First-principles data

otherwise bare InN(11$\bar{2}$0), reaction H2(g) + C2H5* → H* + C2H6(g) (exchange with a surface group; the molecule's H atom bonds to the surface group's C atom, and the rest of the molecule stays on the surface) at a surface In atom, a neighbouring N bears H, 1.40 nm² cell | transition-state theory on ωB97M-V//r2SCAN+rVV10 (remark: not checked against measurements) | log10 of the reaction rate per free site in s⁻¹ from the gas at 1 Torr and 400 °C -8.4 | log10 of the reaction rate per free site in s⁻¹ from the gas at 1 Torr and 550 °C -6.2 | log10 of the reaction rate per free site in s⁻¹ from the gas at 1 Torr and 700 °C -4.8